DFT results

According to TPSS, fluorite-type SnO2 (space group Fm-3m) has a relative energy (rutile phase = 0) of 208.0 meV per atom. At the r²SCAN level, rutile GeO2 (space group P42/mnm) (started as Pnnm) (remark: doubtful: it includes the strain energy of another functional's geometry) shows a relative energy (rutile phase = 0) of 0.01 meV per atom. At the PET-OMat-S (machine-learned potential) level, fluorite-type SiO2 (space group Fm-3m) shows a relative energy (rutile phase = 0) of 1071 meV per atom.